DFT results

hybrid DFT (HSE06) run on Sn2Pd4Ca3 in C2/m, #12, Sn-site Si (Si_Sn), 1 in 8 (remark: doubtful) finished: DOS near E_F (about ±0.4 eV) = 0.353 states/eV per atom
hybrid DFT (HSE06) run on In4Zn3La2Mg in P-4m2, #115, neutral vacancy on the In sublattice (V_In) (site 1 of 3), 30-atom cell finished: DOS near E_F (about ±0.4 eV) = 0.316 states/eV per atom
DFT (PBEsol) run on SnCu4Ag in F-43m, #216, Sn-site Al (Al_Sn), 1 in 4 finished: DOS near E_F (about ±0.4 eV) = 0.371 states/eV per atom
DFT (PBEsol) run on Sr2PdNi3As4 in P-4m2, neutral As interstitial, 30-atom cell finished: DOS near E_F (about ±0.4 eV) = 0.452 states/eV per atom
EV93 run on AuMg2 in Pnma, #62 finished: DOS near E_F (about ±0.4 eV) = 0.327 states/eV per atom
DFT (r2SCAN) run on Ni4Pd3Ge4 in Imm2, #44, Ge-site Sb (Sb_Ge) (9-fold site), 1 in 12 finished: DOS near E_F (about ±0.4 eV) = 0.411 states/eV per atom
r2SCAN+rVV10 run on CrMoNb6 in I4/mmm, #139, Cr-site Cu (Cu_Cr), 1 in 4 finished: DOS near E_F (about ±0.4 eV) = 0.995 states/eV per atom
mBEEF run on RhZrBa2O6 in Fm-3m, #225, Zr-site Hf (Hf_Zr), 1 in 4 finished: DOS near E_F (about ±0.4 eV) = 0.385 states/eV per atom, spin polarisation of the electronic states near the Fermi level = -51.85 %, total magnetic moment per cell = 3.998 μ_B, maximum atom-resolved spin moment = 0.563 μ_B